First-principles data

P42/nmc-phase ZrO$_{2}$ whose cation sites are 9.38% Zn and whose O sites are 4.69% vacant, the vacancies compensating the dopant, zero external stress, random alloy modelled by one Zr$_{29}$Zn$_{3}$O$_{61}$ SQS / r²SCAN+rVV10 (remark: the tetragonal cell is distorted, and is tetragonal only on average) / average Bader charge of Zn 1.36 e / average Bader charge of Zr 2.69 e / average Bader charge of O -1.34 e
Mg-doped ZnO in the planar-constrained layered hexagonal phase (25% overall cation substitution, dopants only in every other (0001) plane), Zn$_{36}$Mg$_{12}$O$_{48}$ supercell, zero stress / r²SCAN+rVV10 / average Bader charge of Zn 1.30 e / average Bader charge of Mg 1.74 e / average Bader charge of O -1.41 e
wurtzite ZnO with 8.33% Be on the cation sublattice, (0001) film, biaxial strain ε = +1%, one quasi-random cation arrangement in a Zn$_{44}$Be$_{4}$O$_{48}$ cell / r²SCAN+rVV10 / average Bader charge of Zn 1.29 e / average Bader charge of Be 1.77 e / average Bader charge of O -1.33 e
ZnO in the NaCl (B1) structure containing 16.7% strontium on the metal sites, zero external stress, random alloy modelled by one Zn$_{40}$Sr$_{8}$O$_{48}$ SQS / r²SCAN+rVV10 / average Bader charge of Zn 1.29 e / average Bader charge of Sr 1.55 e / average Bader charge of O -1.33 e
Be-doped zinc-blende ZnO (16.7% of cations replaced), zero external stress, random alloy modelled by one Zn$_{40}$Be$_{8}$O$_{48}$ SQS / r²SCAN+rVV10 / average Bader charge of Zn 1.28 e / average Bader charge of Be 1.76 e / average Bader charge of O -1.36 e
zinc blende ZnO with uncompensated vacancies on 4.17% of the O sites, Zn$_{48}$O$_{46}$ supercell, zero stress / r²SCAN+rVV10 / average Bader charge of Zn 1.23 e / average Bader charge of O -1.28 e
Zn-doped monoclinic Hf$_{0.5}$Zr$_{0.5}$O$_{2}$ (P21/c) with Zn on 6.25% of cation sites and charge-compensating vacancies on 3.12% of O sites, zero external stress, random alloy modelled by one Hf$_{15}$Zr$_{15}$Zn$_{2}$O$_{62}$ SQS / r²SCAN+rVV10 / average Bader charge of Zn 1.38 e / average Bader charge of Hf 2.72 e / average Bader charge of Zr 2.67 e / average Bader charge of O -1.35 e
wurtzite ZnO with Na on 4.17% of the cation sites and Al on 4.17% of the cation sites, stress-free, one quasi-random Zn44Na2Al2O48 cell / r²SCAN+rVV10 / average Bader charge of Zn 1.29 e / average Bader charge of Na 0.85 e / average Bader charge of Al 2.56 e / average Bader charge of O -1.32 e
Zn-doped monoclinic Hf$_{0.5}$Zr$_{0.5}$O$_{2}$ (P21/c) with Zn on 3.12% of cation sites and charge-compensating vacancies on 1.56% of O sites, film constrained in plane to the (111) net of the polar phase, biaxially strained by -2%, own lowest-energy orientation, alloy modeled by one Zr$_{16}$Hf$_{15}$ZnO$_{63}$ SQS / r²SCAN+rVV10 (remark: the monoclinic phase is strongly distorted) / average Bader charge of Zn 1.37 e / average Bader charge of Hf 2.72 e / average Bader charge of Zr 2.69 e / average Bader charge of O -1.35 e
wurtzite ZnO with 50% Ca on the cation sublattice, zero external stress, random alloy modelled by one Zn$_{24}$Ca$_{24}$O$_{48}$ SQS / r²SCAN+rVV10 / average Bader charge of Zn 1.25 e / average Bader charge of Ca 1.53 e / average Bader charge of O -1.39 e
rock salt ZnO with Ca on 25% of the cation sites, stress-free, one quasi-random Zn36Ca12O48 cell / r²SCAN+rVV10 / average Bader charge of Zn 1.30 e / average Bader charge of Ca 1.52 e / average Bader charge of O -1.36 e
planar-constrained hexagonal h-ZnO with 33.3% of the cations replaced by Mg, epitaxial constraint: wurtzite-phase (0001), biaxial strain -3%, single quasirandom configuration, Zn$_{32}$Mg$_{16}$O$_{48}$ / r²SCAN+rVV10 / average Bader charge of Zn 1.25 e / average Bader charge of Mg 1.74 e / average Bader charge of O -1.41 e
wurtzite ZnO with 4.17% Sr on the cation sublattice, zero external stress, random alloy modelled by one Zn$_{46}$Sr$_{2}$O$_{48}$ SQS / r²SCAN+rVV10 / average Bader charge of Zn 1.28 e / average Bader charge of Sr 1.55 e / average Bader charge of O -1.30 e
planar-constrained hexagonal h-ZnO with 41.7% of the cations replaced by Cd, zero external stress, random alloy modelled by one Zn$_{28}$Cd$_{20}$O$_{48}$ SQS / r²SCAN+rVV10 / average Bader charge of Zn 1.30 e / average Bader charge of Cd 1.23 e / average Bader charge of O -1.27 e
wurtzite ZnO with titanium substituted on 2.08% of cation sites and a compensating cation-vacancy concentration of 2.08% of cation sites, zero external stress, random alloy modelled by one Zn$_{46}$TiO$_{48}$ SQS / r²SCAN+rVV10 / average Bader charge of Zn 1.29 e / average Bader charge of Ti 2.22 e / average Bader charge of O -1.28 e